According to HSE06, Ce3Ni2O6 [I4/mmm] has a density of electronic states g(E) within roughly 0.4 eV on either side of the Fermi level of 0.198 states/eV per atom, a degree of spin polarisation around E_F of 98.72 % and a largest on-site spin moment of 0.841 Bohr magnetons.
According to vdW-DF-cx, trigonal Al5GaN5P [P3m1, no. 156] (biaxially strained by +3% in the (0001) plane, cell otherwise fixed) has a density of electronic states g(E) within roughly 0.4 eV on either side of the Fermi level of 0.060 states/eV per atom.
At the BEEF-vdW level, TaNbSe [P4/nmm] shows a density of electronic states g(E) within roughly 0.4 eV on either side of the Fermi level of 0.617 states/eV per atom and an E_mix (ref. Ta2Se and Nb2Se, both P4/nmm) of -37.95 meV per atom.
At the PBEsol level, triclinic Sn2Pd2Sr [P-1, no. 2] (remark: doubtful: the cells may differ in a second way, such as a distortion that only some of them made, so their differences needn't come from the stated change) shows a density of electronic states g(E) within roughly 0.4 eV on either side of the Fermi level of 0.425 states/eV per atom and a maximum phonon frequency at Γ (simulation cell) of 201.7 cm^-1.
At the WC level, CrAg5 [Cmmm] shows a density of electronic states g(E) within roughly 0.4 eV on either side of the Fermi level of 0.314 states/eV per atom and a largest on-site spin moment of 4.098 Bohr magnetons.
According to LDA, ZrTi2O [Cmmm] has a density of electronic states g(E) within roughly 0.4 eV on either side of the Fermi level of 0.614 states/eV per atom.
At the HSE06 level, tetragonal SnRhSr [P4/nmm, no. 129] shows a density of electronic states g(E) within roughly 0.4 eV on either side of the Fermi level of 0.526 states/eV per atom.
At the HSE06 level, Ta3Ag2Au [C2/m] shows a density of electronic states g(E) within roughly 0.4 eV on either side of the Fermi level of 0.622 states/eV per atom, a Voigt–Reuss–Hill shear modulus of 63.17 GPa, a modulus of elasticity (Hill average) of 169.8 GPa, a maximum phonon frequency at Γ (simulation cell) of 174.9 cm^-1, an E_mix (ref. TaAu and TaAg, both P4/mmm) of -11.27 meV per atom and a ν_H of 0.344.
According to r2SCAN, trigonal Al3Zr3Si2C4 [P-3m1, no. 164] has a density of electronic states g(E) within roughly 0.4 eV on either side of the Fermi level of 0.235 states/eV per atom.
At the r2SCAN level, trigonal Pt9NiMn2 [P-3m1, no. 164] (biaxially strained by +2.4% in the (0001) plane, cell otherwise fixed) shows a density of electronic states g(E) within roughly 0.4 eV on either side of the Fermi level of 0.849 states/eV per atom, a degree of spin polarisation around E_F of -10.54 %, a largest on-site spin moment of 4.222 Bohr magnetons, an energy difference ΔE with respect to the unstrained lattice of 25.89 meV per atom and an average in-plane normal stress (+ tensile, − compressive) of 10.86 GPa.
At the vdW-DF3-opt2 level, CsCl-type RuAl shows a density of electronic states g(E) within roughly 0.4 eV on either side of the Fermi level of 0.775 states/eV per atom.
At the r2SCAN level, triclinic Ag2Ge [P-1, no. 2] shows a density of electronic states g(E) within roughly 0.4 eV on either side of the Fermi level of 0.312 states/eV per atom and a maximum phonon frequency at Γ (simulation cell) of 142.0 cm^-1.
At the PBEsol level, TiNbRu2 [C2/m] shows a density of electronic states g(E) within roughly 0.4 eV on either side of the Fermi level of 1.124 states/eV per atom.
At the HSEsol level, cubic Zn4PdNi3As4 [P-43m, no. 215] shows a density of electronic states g(E) within roughly 0.4 eV on either side of the Fermi level of 0.282 states/eV per atom and an E_mix (ref. NiZnAs and PdZnAs, both F-43m) of -0.231 meV per atom.
According to r²SCAN+SOC, Ca4Cu4As2BiSb [Imm2] has a density of electronic states g(E) within roughly 0.4 eV on either side of the Fermi level of 0.239 states/eV per atom.
According to LDA, hcp Ir has a density of electronic states g(E) within roughly 0.4 eV on either side of the Fermi level of 1.134 states/eV per atom.